Crystal	Space group	Case	Theory	Result
Hf₂ZrO₆	Immm, no. 71	at 9 GPa	PET-OMAD-S (machine-learned potential)	cell volume per atom 10 Å³/atom
Ag₂NiSn	Pmmn, no. 59	at 10 GPa	TPSS	calculated E_g 0.0 eV